DFT results

## amorphous In2O3, O atom (bonded to 3 In; 1.90 Å from the defect) at interstitial H (charge +1; as a hydroxyl; nearest metals In at 2.4 Å, In at 2.7 Å, In at 2.7 Å, In at 2.8 Å and In at 2.8 Å)
r²SCAN results
remark: such values missed their lab check; a learned potential made the glass
¹⁷O C_Q: 4.09 MHz
ηQ: 0.38

## amorphous 1:4:1 indium-gallium-zinc oxide, O atom (bonded to 3 Ga at 1.87 to 1.90 Å), defect-free quenched configuration #8
r²SCAN results
remark: such values missed their lab check; a learned potential made the glass
¹⁷O C_Q: 6.56 MHz
ηQ: 0.22

## amorphous In-Ga oxide (In:Ga = 1:1), O atom (bonded to 3 In and 1 Ga; 3.12 Å from the defect) at interstitial H (charge +1; as a hydroxyl; nearest metals Ga at 2.4 Å, Ga at 2.5 Å, In at 2.6 Å, In at 2.6 Å and In at 2.7 Å)
LAK on r2SCAN geometries results
remark: such values missed their lab check; a learned potential made the glass
¹⁷O C_Q: -2.92 MHz

## non-crystalline In-Ga oxide of metal composition In:Ga = 3:1, O atom (bonded to 3 In; 2.67 Å from the defect) at an O vacancy with one H 2.6 Å away (charge -1; as H on metal; the missing O was bonded to 3 In; the metals nearest to the vacant site are In at 1.6 Å, In at 2.2 Å, In at 2.5 Å, In at 2.8 Å and Ga at 3.0 Å)
HSE06 on r2SCAN geometries results
remark: such values missed their lab check; a learned potential made the glass; it may ionize in a larger cell; metals trap two of the electrons, and in HSE06 such forms are almost never as stable as charge +1
¹⁷O C_Q: 5.18 MHz

## amorphous 3:1:2 indium-gallium-zinc oxide, O atom (bonded to 1 Ga and 3 Zn; 3.26 Å from the defect) at an O vacancy holding two H (charge 0; as two H on metals; the missing O was bonded to 2 In, 1 Ga and 1 Zn; nearest metals In at 2.0 Å, In at 2.2 Å, Ga at 2.3 Å, Zn at 2.8 Å and Ga at 3.3 Å)
r²SCAN results
remark: such values missed their lab check; a learned potential made the glass; includes a lasting rearrangement of the glass
¹⁷O C_Q: 1.54 MHz
ηQ: 0.62

## non-crystalline Ga-Zn oxide of metal composition Ga:Zn = 1:1, O atom (bonded to 1 Ga and 3 Zn; 3.82 Å from the defect) at an O vacancy (charge +2; the missing O was bonded to 1 Ga and 2 Zn; nearest metals Zn at 1.9 Å, Ga at 2.4 Å, Zn at 2.4 Å, Ga at 2.7 Å and Zn at 2.8 Å)
LAK on r2SCAN geometries results
remark: such values missed their lab check; a learned potential made the glass
¹⁷O C_Q: -2.75 MHz

## amorphous In-Ga oxide (In:Ga = 2:1), O atom (bonded to 4 In; 2.93 Å from the defect) at interstitial H (charge -1; as H on metal; nearest metals In at 1.7 Å, In at 2.7 Å, In at 2.9 Å, In at 3.3 Å and In at 3.4 Å)
HSE06 on r2SCAN geometries results
remark: such values missed their lab check; a learned potential made the glass; usually not the lowest form at this charge; includes a lasting rearrangement of the glass
¹⁷O C_Q: -3.79 MHz

## amorphous 3:2:1 indium-gallium-zinc oxide, O atom (bonded to 3 In and 1 Ga at 1.91 to 2.45 Å), defect-free quenched configuration #7
r²SCAN results
remark: such values missed their lab check; a learned potential made the glass; the sign means little, as η is near 1
¹⁷O C_Q: -4.02 MHz
ηQ: 0.95

## amorphous 2:3:1 indium-gallium-zinc oxide, O atom (bonded to 2 In, 1 Ga and 1 Zn; 3.17 Å from the defect) at an O vacancy with one H 4.2 Å away (charge -1; as H on metal; the missing O was bonded to 2 In and 2 Ga; the metals nearest to the vacant site are In at 1.6 Å, Zn at 1.8 Å, Ga at 1.9 Å, Ga at 3.1 Å and Ga at 3.6 Å)
LAK on r2SCAN geometries results
remark: such values missed their lab check; a learned potential made the glass; it may ionize in a larger cell; metals trap two of the electrons, and in HSE06 such forms are almost never as stable as charge +1
¹⁷O C_Q: -2.42 MHz

## non-crystalline Ga-Zn oxide of metal composition Ga:Zn = 2:1, O atom (bonded to 3 Ga; 2.97 Å from the defect) at an O vacancy (charge +2; the missing O was bonded to 2 Ga and 1 Zn; nearest metals Ga at 2.0 Å, Ga at 2.3 Å, Zn at 2.5 Å, Ga at 3.1 Å and Ga at 3.4 Å)
r²SCAN results
remark: such values missed their lab check; a learned potential made the glass; includes a lasting rearrangement of the glass
¹⁷O C_Q: 5.96 MHz
ηQ: 0.30

## non-crystalline In-Zn oxide of metal composition In:Zn = 1:1, O atom (bonded to 3 In and 1 Zn; 3.62 Å from the defect) at interstitial H (charge +1; as a hydroxyl; nearest metals In at 2.6 Å, In at 2.7 Å, In at 2.7 Å, In at 2.8 Å and In at 2.9 Å)
HSE06 on r2SCAN geometries results
remark: such values missed their lab check; a learned potential made the glass; the sign means little, as η is near 1
¹⁷O C_Q: -2.50 MHz

## non-crystalline In-Zn oxide of metal composition In:Zn = 2:1, O atom (bonded to 4 In; 3.71 Å from the defect) at interstitial H (charge -1; as a hydroxyl; nearest metals Zn at 2.4 Å, Zn at 2.5 Å, In at 2.7 Å, In at 2.8 Å and In at 3.0 Å)
LAK on r2SCAN geometries results
remark: such values missed their lab check; a learned potential made the glass; metals trap two of the electrons, and in HSE06 such forms are almost never as stable as charge +1; includes a lasting rearrangement of the glass
¹⁷O C_Q: 2.25 MHz

## amorphous 2:1:3 indium-gallium-zinc oxide, O atom (bonded to 1 In and 2 Ga; 2.87 Å from the defect) at an O vacancy holding one H (charge -1; as H on metal; the missing O was bonded to 1 Ga and 3 Zn; nearest metals Ga at 1.8 Å, Zn at 1.9 Å, Zn at 2.5 Å, Zn at 2.9 Å and Zn at 3.3 Å)
r²SCAN results
remark: such values missed their lab check; a learned potential made the glass; it may ionize in a larger cell; metals trap two of the electrons, and in HSE06 such forms are almost never as stable as charge +1
¹⁷O C_Q: 4.36 MHz
ηQ: 0.45

## non-crystalline Ga-Zn oxide of metal composition Ga:Zn = 1:5, O atom (bonded to 2 Ga and 1 Zn; 3.72 Å from the defect) at an O vacancy (charge +2; the missing O was bonded to 1 Ga and 3 Zn; nearest metals Zn at 2.2 Å, Zn at 2.4 Å, Zn at 2.8 Å, Ga at 2.9 Å and Ga at 3.1 Å)
LAK on r2SCAN geometries results
remark: such values missed their lab check; a learned potential made the glass; includes a lasting rearrangement of the glass
¹⁷O C_Q: 4.69 MHz

## amorphous 2:1:1 indium-gallium-zinc oxide, O atom (bonded to 3 In and 1 Ga; 3.77 Å from the defect) at an O vacancy holding two H (charge 0; as two H on metals; the missing O was bonded to 1 In, 2 Ga and 1 Zn; nearest metals Ga at 1.7 Å, Zn at 1.8 Å, In at 2.2 Å, Ga at 3.1 Å and In at 3.7 Å)
r²SCAN results
remark: such values missed their lab check; a learned potential made the glass
¹⁷O C_Q: 1.69 MHz
ηQ: 0.70

## non-crystalline Ga-Zn oxide of metal composition Ga:Zn = 5:1, O atom (bonded to 2 Ga and 1 Zn at 1.83 to 1.95 Å) (the lower in coupling of 2 such), defect-free quenched configuration #8
r²SCAN results
remark: such values missed their lab check; a learned potential made the glass
¹⁷O C_Q: 4.54 MHz
ηQ: 0.31